DFT results

When cubic Sc3Cu [Pm-3m] is calculated with PBEsol, the volume is 20 Å³/atom. We ran PBEsol on tetragonal Mn2Al [I4/mmm] (-0.5% biaxial strain in the (110) plane) and found that its volume is 11 Å³/atom. We ran MACE-MPA-0 (machine-learned potential) on rhombohedral Mg4Ge3Se5Te2 [R3m] (-3% biaxial strain in the (0001) plane, other dimensions held) and found that its energy relative to the unstrained cell is 18.45 meV/atom and its mean in-plane stress, positive in tension is -4.467 GPa. When tetragonal Cr3NiAl4 [P4/mmm] is calculated with PET-OMat-S (machine-learned potential), the formation energy is -0.2 eV/atom. We ran TPSS on triclinic Cd2Mn2SSe3 [P1] (+2.4% uniaxial strain along [001]) and found that its mean electron effective mass is 0.19 m_e. We ran PET-OMat-S (machine-learned potential) on In3GaAl4SbAs7 [Pm] (+1.2% biaxial strain in the (100) plane) and found that its volume is 27 Å³/atom. When cubic RbNa2Bi [Fm-3m] is calculated with HSE06, the calculated band gap is 0.6 eV. We ran r2SCAN on Ag3Pd3InSb [Imm2] (-1.2% biaxial strain in the (010) plane) and found that its density of states within about 0.2 eV of the Fermi level is 0.356 states/eV per atom, its energy relative to the unstrained cell is 3.032 meV/atom and its mean in-plane stress, positive in tension is -2.295 GPa. When Lu3AlO6 [Cmc21] is calculated with PET-OMAD-S (machine-learned potential), the volume is 12 Å³/atom. When L12 Pd3Au is calculated with MACE-MPA-0 (machine-learned potential), the lowest optical phonon at the zone centre (negative if imaginary) is 114.6 cm⁻¹. We ran SOGGA11 on tetragonal Ca6SnSiO2 [P4/mmm] (remark: without LO-TO splitting) and found that its highest zone-center phonon frequency is 324 cm-1. When cubic LiBa4Nb3O12 [Im-3m] is calculated with G0W0+BSE, the binding energy of the lowest direct exciton is 0.925 eV, the energy of the lowest bright exciton is 3.604 eV, the onset of strong absorption (10 per μm) is 3.474 eV, the reflectance at 589 nm is 14.56 % and the refractive index at 589 nm is 2.234. When tetragonal Ni3P [I-4] (-1.2% uniaxial strain along [001]) is calculated with r2SCAN, the density of states within about 0.4 eV of the Fermi level is 0.619 states/eV per atom, the energy relative to the unstrained cell is 0.851 meV/atom and the uniaxial stress, positive in tension is -1.978 GPa. We ran PBEsol on hexagonal Zr3PtPdNiAl3 [P-6] and found that its volume is 17 Å³/atom. When monoclinic Fe2Pt3Mn2 [C2/m] is calculated with r2SCAN (remark: not the ground state), the density of states within about 0.2 eV of the Fermi level is 0.509 states/eV per atom, the spin polarisation near the Fermi level is -39.12 % and the largest spin moment on one atom is 4.025 μB. We ran HSE06 on orthorhombic Pt3AgCu4 [Pmm2] (-3% uniaxial strain along [010], other dimensions held) and found that its density of states within about 0.2 eV of the Fermi level is 0.319 states/eV per atom, its energy relative to the unstrained cell is 8.112 meV/atom and its uniaxial stress, positive in tension is -6.209 GPa. When orthorhombic MoTi3NiSi7 [Pmm2] (on the lattice of MoCo3NiSi7) is calculated with PBEsol, the calculated band gap is 0.0 eV. When triclinic C24H20ClNO2Se2 [P-1] is calculated with mTASK (remark: doubtful), the mean electron effective mass is 6.41 m_e. We ran PBEsol on rhombohedral CsOsBr6 [R-3m] (remark: without LO-TO splitting) and found that its highest zone-center phonon frequency is 227 cm-1. We ran GLLB-SC on AgHF2 [P63/mmc] (+0.8% biaxial strain in the (0001) plane) (remark: doubtful: the differences between the cells may be largely numerical noise or rounding) and found that its hole mass (harmonic mean over directions) is 4.872 m_e. When Co2NiAl [P4/mmm] is calculated with PBEsol+DMFT, the largest lasting moment of a d shell in the paramagnet is 0.729 μB, the largest instantaneous moment of a d shell is 1.544 μB and the mass enhancement of the quasiparticles is 2.113. When monoclinic Mg2MnCl6 [C2/m] (spins ferromagnetic) is calculated with rev-vdW-DF2 (remark: doubtful), the mean electron effective mass is 2.25 m_e. We ran r2SCAN+D3(BJ) on tetragonal Mg6SnAl [P4/mmm] (+1.5% biaxial strain in the (100) plane, other dimensions held) and found that its density of states within about 0.2 eV of the Fermi level is 0.400 states/eV per atom. We ran r2SCAN on Sr4Ga2C [I41/amd] and found that its volume is 30 Å³/atom.